As measured, GaN (P63mc) has a band gap of 3.39 eV (300 K).
Task: estimate the DFT (PBEsol) result for gallium(III) nitride (GaN).
Answer: theoretical energy band gap 1.90 eV

Q: What does DFT (PBEsol) give for Bi2CeLi3 (space group P-3m1, no. 164) ((10-10) biaxial strain, ε = -1.5%)?
A: The net magnetic moment μ is 0.16 μ_B/atom.

Task: estimate the rev-vdW-DF2 result for ZrRh2Au (space group P4/mmm).
Answer: formation energy -0.69 eV atom⁻¹

Task: estimate the DFT (r2SCAN) result for Cu3O (space group P-31m, no. 162).
Answer: electrical resistivity at 300 K 32.0 micro-ohm cm

Task: estimate the rVV10 result for PtV2S4Se2 (space group C2/m).
Answer: mean atomic volume 19.1 A^3/atom

Q: What does DFT (PBEsol) give for Cl2HfI4K2 (space group C2/m, no. 12) (+2.4% axial strain in the [001] direction)?
A: The energy relative to the unstrained structure is 1.178 meV/atom and the uniaxial stress (tension positive) is 0.417 GPa.

Task: estimate the N12 result for IrNb (space group P4/mmm, no. 123) (+1.6% biaxial (110) strain at constant perpendicular cell length) (remark: without LO-TO splitting).
Answer: highest optical phonon frequency at Γ 183 1/cm

Task: estimate the DFT (PBEsol) result for ZnGa2STe2Se (space group P1) (+0.8% biaxial strain in the (100) plane).
Answer: energy relative to the unstrained structure 0.723 meV/atom and average in-plane stress (tensile positive) 0.553 GPa

Q: What does HSE06+D3(BJ) give for BGaP2 (space group R3m, no. 160) (+1.5% axial strain in the [1-100] direction)?
A: The theoretical Eg (direct) is 1.962 eV.

Q: What does optPBE-vdW give for LuO6Sc3 (space group P3m1, no. 156)?
A: The average electron effective mass is 1.17 m₀.

Task: estimate the GLLB-SC result for As4BeCdGe2 (space group I-4, no. 82) (-2% axial strain in the [001] direction).
Answer: theoretical energy band gap 0.83 eV

Task: estimate the rev-vdW-DF2 result for Ba2SnTe3 (space group P-3m1, no. 164).
Answer: theoretical Eg (direct) 1.117 eV

Q: What does CAM-B3LYP+SOC give for Br5InK2 (space group C2, no. 5)?
A: The theoretical Eg (direct) is 6.746 eV.

Task: estimate the DFT (r2SCAN) result for SSc3Se (space group P2/m, no. 10).
Answer: mean atomic volume 20.8 A^3/atom

Task: estimate the optB88-vdW result for WMoSe4 (space group Cm) (at 6 GPa).
Answer: lowest optical phonon frequency at Γ (imaginary shown as negative) 101.1 1/cm

Q: What does hybrid DFT (HSE06) give for iridium(IV) sulfide (IrS2) (space group P42/mnm, no. 136)?
A: The DOS near EF (about ±0.2 eV) is 0.711 states/eV per atom.